Crystal  Symmetry  Case  Functional  Computed band gap [eV]  measured
Nb6VPd  I4/mmm  (100) surface, 11.4 Å film  HSE06 hybrid DFT  0.00  -
LaOH  R-3m, No. 166  (11-20) slab, film 6.0 angstroms in thickness  r2SCAN+D4+SOC  2.90  -
Ni2AuSn4  R-3m, No. 166  (10-11) slab, film 3.6 angstroms in thickness  HSE06 hybrid DFT  0.00  -
Sc4TiSb5  I4/mmm, No. 139  (110) slab, film 11.5 angstroms in thickness  DFT (PBEsol)  0.00  -
Sc2Sb2Se3S3  Pm, No. 6  -  HSE06+D3  1.21  -
La5P4As  -  (001) film, about 11 Å thick ({110} on the underlying cubic axes)  PBEsol+SOC  0.00  -
TaNi2Te2  Pnma  sheet, 2 layers  HSE12s  0.00  -
CaIn2Ir4Ge4  I-42m, No. 121  (001) slab, film 13.1 angstroms in thickness  r2SCAN meta-GGA  0.00  -
Ba5Ag  P4/mmm, No. 123  -  HSE06 hybrid DFT  0.00  -
BaTiH4  R-3m  -  DFT (PBEsol)  0.00  -
Sc3Zn7Ga2  C2/m, No. 12  (100) slab, film 4.2 angstroms in thickness  r2SCAN meta-GGA  0.00  -
Zr2Co2Al  Immm, No. 71  (010) slab, film 13.0 angstroms in thickness  DFT (PBEsol)  0.00  -
half-Heusler ZrNiBi  -  -  PBEsol+DMFT  0.00  -
ordered Ba0.5Sr0.5Al  Cmcm, No. 63  -  HSEsol  0.00  -
Ir3Co  R-3m  (11-20) surface, 6.7 Å film  HSE06 hybrid DFT  0.00  -
Ti5VGa6  Immm, No. 71  -  DFT (PBEsol)  0.00  -
tetragonal thallium monosulfide  I4/mcm, No. 140  -  TASK  1.24  band gap 0.9 eV
La2Rh3Hg  R-3m  -  HSE12s  0.00  -
BaAg2SiSe2Te2  Fmm2, No. 42  (110) slab, film 3.6 angstroms in thickness  HSE06 hybrid DFT  2.48  -
Ta5W4Al  P4/mmm, No. 123  (101) slab, film 9.6 angstroms in thickness  r2SCAN meta-GGA  0.00  -
Rb2NbO3F  I4mm, No. 107  (100) slab, film 6.0 angstroms in thickness  HSE06 hybrid DFT  2.65  -
MnFe3PtPd  Pmm2, No. 25  (110) slab, film 4.3 angstroms in thickness  HSE06 hybrid DFT  0.00  -
Ca2MgAu  P4/mmm  -  SG4  0.00  -
Be6NiZn  R-3m, No. 166  (11-20) slab, film 7.3 angstroms in thickness  HSE12  0.00  -
Li2RuBr6  P-31m, No. 162  -  OFR2  0.00  -
TiNi2Cu  Pmmn  (001) surface, 8.7 Å film  DFT (PBEsol)  0.00  -
ScNb2Si2  P4/mbm, No. 127  (100) slab, film 17.1 angstroms in thickness  HISS  0.00  -
melilite-type Sr2CuSi2O7  -  -  r2SCAN0  5.35  -
InAuAs2  C2/m, No. 12  (010) slab, film 3.7 angstroms in thickness  HISS  0.72  -
In4Al4PNAs6  I-42m, No. 121  -  r2SCAN meta-GGA  0.70  -
Zn2InSb2  P-3m1, No. 164  -  HSEsol+SOC  0.00  -
Ru2CoAl3  P4/nmm, No. 129  -  HSE06 hybrid DFT  0.00  -